compound; symmetry; system; functional; remark; surface energy [J/m2]; observed
(100)-oriented orthorhombic platinum monosilicide surface; -; 13.9 Å thick; revPBE; doubtful: it includes the strain energy of another functional's geometry; 1.3; -
(010)-oriented monoclinic Co1 Ni2 Pd1 surface; C2/m, no. 12; 5.2 Å thick; EAM (force field); -; 1.9; -
(001)-oriented monoclinic Ag1 Cu1 surface; C2/m, no. 12; 4.3 Å thick; DFT (PBEsol); -; 1.3; -
CsMn2P2; I4/mmm; (101) surface, 11.1 Å film; SevenNet-0 (machine-learned potential); -; 0.8; -
(110)-oriented tetragonal ordered In0.2Al0.8 surface; I4/mmm, no. 139; 6.3 Å thick; DFT (PBEsol); doubtful: it includes the strain energy of another functional's geometry; 0.8; -
(100)-oriented tetragonal Al1 As3 Ga2 surface; I-4m2, no. 119; 4.1 Å thick; PET-MAD-S 1.6 (machine-learned potential); -; 0.6; -
(10-11)-oriented α-elemental bismuth surface; -; 15.1 Å thick; DFT (PBEsol); doubtful: it includes the strain energy of another functional's geometry; 0.5; Bi (phase not stated): mean surface energy = 0.55 J/m² (523 K, approximate value)
(10-10)-oriented trigonal In6 P1 Sb5 surface; P-3m1, no. 164; 3.7 Å thick; DFT (PBE); -; 0.3; -